At the r²SCAN+rVV10 level, the (100) surface plane of BaZnAsF (space group P4/nmm) shows a surface energy of 0.8 J/m².
According to r²SCAN+rVV10, the (010) surface plane of In4Se3 (space group Pnnm) has a surface energy of 0.4 J/m².